Simulation summary

stibivanite-2O (VSb2O5) was studied in r²SCAN+U, where its avg. Bader charge (V) equals 2.08 e, its avg. Bader charge (Sb) equals 1.97 e and its avg. Bader charge (O) equals -1.21 e. Fe2K2Rb4O5 (C2/m, No. 12) was studied in r²SCAN+U, where its avg. Bader charge (Rb) equals 0.80 e, its avg. Bader charge (K) equals 0.80 e, its avg. Bader charge (Fe) equals 1.12 e and its avg. Bader charge (O) equals -1.40 e.